rev-vdW-DF2 run on AlH2(CH3O) adsorbed on Al-terminated Al3Ta(110) finished: minimum Al-Al bond length between adsorbate and surface = 2.70 Å, shortest Al-Ta distance (adsorbate Al, surface Ta) = 2.78 Å, shortest O-Al distance (adsorbate O, surface Al) = 1.89 Å, shortest H-Al distance (adsorbate H, surface Al) = 1.76 Å, C–H bond distance in the adsorbate = 1.10 Å, Al–O bond distance in the adsorbate = 1.87 Å
rev-vdW-DF2 run on Al(N(CH3)2)2Cp/Al3Sc(111) (Al/Sc termination) finished: minimum Al-Al bond length between adsorbate and surface = 2.66 Å, shortest Al-Sc distance (adsorbate Al, surface Sc) = 3.00 Å, shortest N-Sc distance (adsorbate N, surface Sc) = 2.42 Å, shortest N-Al distance (adsorbate N, surface Al) = 2.11 Å, shortest C-Sc distance (adsorbate C, surface Sc) = 2.74 Å, largest Al-N bond length inside the adsorbate = 1.96 Å
rev-vdW-DF2 run on Al(C2H5)2(dmap) adsorbed on Al-terminated θ-CuAl2(001), dmap: 1-dimethylamino-2-propoxide finished: minimum Al-Al bond length between adsorbate and surface = 2.80 Å, shortest O-Al distance (adsorbate O, surface Al) = 1.90 Å, shortest N-Al distance (adsorbate N, surface Al) = 2.23 Å, largest Al-C bond length inside the adsorbate = 2.01 Å, longest intra-adsorbate C-C bond length = 1.54 Å, Al–O bond distance in the adsorbate = 1.90 Å
rev-vdW-DF2 run on Al(CH3)2Cp adsorbed on Al-terminated RuAl(100) finished: minimum Al-Al bond length between adsorbate and surface = 2.51 Å, shortest Al-Ru distance (adsorbate Al, surface Ru) = 2.70 Å, shortest C-Al distance (adsorbate C, surface Al) = 2.11 Å, largest Al-C bond length inside the adsorbate = 2.37 Å, longest intra-adsorbate C-C bond length = 1.58 Å